Simulation summary

A (110) slab of orthorhombic Sr₆Pt(CN₂)₂N₃ (P2₁2₁2) (outermost layer Sr, subsurface N, Sr, N and N, from the bulk band edges) was studied in r²SCAN, where its E_vac − E_CBM equals 1.94 eV. A (010) slab of monoclinic La₂TiVO₆ (P2₁/c) (outermost layer O, subsurface O and La, from the bulk band edges) was studied in HSE, where its E_vac − E_CBM equals 2.13 eV. Within HSE, a (010) slab of Tutton salt Rb₂Ni(SeO₄)₂·6H₂O (outermost layer O, subsurface OH, from the bulk band edges) is found to have an E_vac − E_CBM of 2.10 eV. A (011) slab of orthorhombic ZnGa₂O₄ (zinc gallium oxide) (Imma) (outermost layer a half-occupied layer of Zn₂Ga, subsurface O, from the bulk band edges) was studied in r²SCAN, where its E_vac − E_CBM equals 3.50 eV.